{"compound": "bare Ge(100), with buckled dimers (p(2×2))", "system": "Ti atom (bonded to 4 N, and to Ge of the surface) of intact adsorbed Ti(NMe2)4, coverage 0.78 per nm²", "method": "HSE06 ΔSCF on r2SCAN+rVV10 geometries", "remark": "its lab check passed, but had no case like this; its calibration, in a metal, may not carry over; less sure, as electrons probably drifted into a level that the hole pulls down; less sure for a transition metal in a compound", "Ti 2p3/2 core-level binding energy (CLBE, from the surface's pre-adsorption vacuum level, aligned to one measured peak) [eV]": 460.44}
{"compound": "clean anatase TiO2(101)", "system": "surface Ti atom (bonded to 5 O, and to N of the adsorbate; 0.7 Å below the adsorbate-free surface's top heavy atom) beside intact adsorbed NH3, surface concentration Γ = 0.86 nm⁻²", "method": "PBEsol ΔSCF on r2SCAN+rVV10 geometries", "remark": "its calibration, in a metal, may not carry over; less sure for a transition metal in a compound", "Ti 2p3/2 core-level binding energy (CLBE, from the surface's pre-adsorption vacuum level, aligned to one measured peak) [eV]": 463.01}